{"compound": "orthorhombic HfZr3O8", "space_group": "Pmm2", "method": "PBEsol", "calculated largest gap near E_F [eV]": 4.058, "calculated HOMO-LUMO gap [eV]": 4.058}